Simulation summary

HSE06 run on Al4SbAs3 (P-43m), As 3d5/2 core level finished: binding energy from the valence band top = 39.76 eV
r2SCAN run on monoclinic potassium holmium beryllium fluoride (KHoBeF6) (#11), Be 1s core level, reference: beryllium, in space group 194 finished: binding energy from the valence band top = 110.23 eV, binding energy shift = -1.57 eV, initial state part of the shift = -5.43 eV, screening part of the shift = 3.86 eV
HSE06 run on LiNbO3-type lithium tantalate, O 1s core level finished: binding energy from the valence band top = 526.26 eV
HSE06 run on monoclinic tin oxide (Sn5O6) (#14), Sn 3d5/2 core level finished: binding energy from the valence band top = 482.57 eV
HSE06 run on rhombohedral barium orthovanadate (Ba3V2O8) (#166), V 2p3/2 core level finished: binding energy from the valence band top = 513.56 eV
HSE06 run on monoclinic calcium bismuth fluoride (Ca2BiF) (#14), Bi 4f7/2 core level finished: binding energy from the valence band top = 154.54 eV
r2SCAN run on Aurivillius-phase strontium bismuth tantalate (#36), O 1s core level, reference: IrO2, in space group 136 finished: binding energy from the valence band top = 527.88 eV, binding energy shift = -2.12 eV, initial state part of the shift = -3.33 eV, screening part of the shift = 1.21 eV
r2SCAN run on rhombohedral lithium tantalum oxide (Li7TaO6) (#146), O 1s core level, reference: IrO2, in space group 136 finished: binding energy from the valence band top = 527.93 eV, binding energy shift = -2.07 eV, initial state part of the shift = -4.13 eV, screening part of the shift = 2.06 eV
HSE06 run on rock-salt BaTe (Fm-3m), Ba 3d5/2 core level finished: binding energy from the valence band top = 775.24 eV
HSE06 run on Pb4Zr3TiO12 (I4mm), Pb 4f7/2 core level finished: binding energy from the valence band top = 135.07 eV
r2SCAN run on orthorhombic zinc silicon nitride (#33), N 1s core level, reference: TiN, in space group 225 finished: binding energy from the valence band top = 395.58 eV, binding energy shift = -1.59 eV, initial state part of the shift = -2.96 eV, screening part of the shift = 1.37 eV
r²SCAN+U run on trigonal indium tungsten oxide (In2WO4) (#164), In 3d5/2 core level finished: binding energy from the valence band top = 444.20 eV
r2SCAN run on cubic ordered Ga0.25Al0.75P (#215), Al 2p core level, reference: aluminium, in space group 225 finished: binding energy from the valence band top = 72.40 eV, binding energy shift = -0.30 eV, initial state part of the shift = -1.10 eV, screening part of the shift = 0.80 eV
r²SCAN+U run on monoclinic barium vanadium oxide (Ba2VO4) (#14), Ba 3d5/2 core level finished: binding energy from the valence band top = 779.22 eV
r2SCAN run on Cu4FeGe2S7 (C2), Ge 3d core level, reference: germanium, in space group 227 finished: binding energy from the valence band top = 30.39 eV, binding energy shift = 1.03 eV, initial state part of the shift = 1.05 eV, screening part of the shift = -0.02 eV
HSE06 run on orthorhombic Bi2TeO6 (#64), O 1s core level finished: binding energy from the valence band top = 527.06 eV